Calculated properties

orthorhombic Li₂Ge₂S₅ (Pmm2) by r2SCAN+D4 → crystal density 2.91 g cm⁻³, energy relative to competing phases 11 meV per atom
Hg3In2 (I-43d) by DFT-r2SCAN → width of the hyperbolic energy window 0.00 eV, chroma 1, L* colour parameter 90, redness (a*) -1, CIELAB yellow-blue coordinate b* 0.0, smallest principal value of ħω_p 3.92 eV